Computed values

formula; system; functional; remark; result
a-Al₂O₃ on a-SiO₂; "O atom (bonded to 3 Al at 1.71 to 1.84 Å; 2.3 Å from the defect's centre; 2.8 Å into the amorphous Al2O3 from the interface) at an O vacancy (charge +2; 2.6 Å into the amorphous Al2O3 from the interface) in a stack"; PBEsol ΔSCF on HSE06 geometries; "atoms' shifts narrowly missed their lab check; one small model of the interface"; final-state contribution to the O 1s core-level shift relative to the mean line inside defect-free amorphous Al₂O₃ -0.08 eV
SiO₂ on polar 4H-SiC surfaces; "O atom (bonded to 3 Si at 1.74 to 1.81 Å; 4.7 Å from the defect's centre; 5.6 Å into the amorphous SiO2 from the interface at the C face (000-1) of 4H-SiC) at an O vacancy (charge +2; 2.5 Å into the amorphous SiO2 from the interface at the C face (000-1) of 4H-SiC) in a stack"; PBEsol ΔSCF on HSE06 geometries; "atoms' shifts narrowly missed their lab check; one small model of the interface; atoms move off their sites"; O 1s chemical shift due to final-state effects, relative to the same atom in the defect-free system -0.38 eV